SrCaSi4 (#119) | DFT-HSE06 | computed band gap 0.00 eV
Zr2Ge (#129) | DFT (LDA) | energy of formation -0.76 eV per atom
ZrNi2P2 (#164) | DFT-PBEsol (remark: doubtful: the average over energy may be far from the value at the Fermi level itself, and can even change the other way) | density of states within about 0.2 eV of the Fermi level 0.729 states/eV per atom
In5P4Sb (#44) | DFT-r2SCAN | computed band gap 0.30 eV